Calculated properties

1. amorphous InGaZnO4 generated with a cooling rate of 3 K/ps, O atom (bonded to 1 In, 1 Ga and 2 Zn; 2.87 Å from the defect) at an O vacancy holding one H (charge +1; as H on metal; the missing O was bonded to 2 Ga and 2 Zn; nearest metals Zn at 1.6 Å, Zn at 2.2 Å, Ga at 2.3 Å, Ga at 2.6 Å and Ga at 3.5 Å): LAK on r2SCAN geometries (remark: such values missed their lab check; a learned potential made the glass) electric quadrupole coupling constant C_Q of the O-17 nucleus -2.80 MHz